Computed values

* Eu₂Si₂O₇ (No. 62), 151Eu nuclear gamma resonance (NGR) spectrum: r²SCAN Eu isomer shift relative to EuF₃ 1.5 mm/s
* EuRu₂GeAs (No. 107), 151Eu nuclear gamma resonance (NGR) spectrum: r²SCAN Eu isomer shift relative to EuF₃ -8.1 mm/s, Mössbauer quadrupole coupling of europium -17.90 mm/s, electric field gradient Vzz at Eu -14.2 ×10²¹ V/m², η of the EFG at Eu 0.00
* EuNbF₆ (No. 166), 151Eu nuclear gamma resonance (NGR) spectrum: r²SCAN Eu isomer shift relative to EuF₃ -12.4 mm/s, Mössbauer quadrupole coupling of europium 0.20 mm/s, electric field gradient Vzz at Eu 0.161 ×10²¹ V/m², η of the EFG at Eu 0.00
* Cs₂EuAt₄ (No. 139), 151Eu nuclear gamma resonance (NGR) spectrum: r²SCAN+rVV10 Eu isomer shift relative to EuF₃ -12.9 mm/s, Mössbauer quadrupole coupling of europium -3.31 mm/s, electric field gradient Vzz at Eu -2.64 ×10²¹ V/m², η of the EFG at Eu 0.00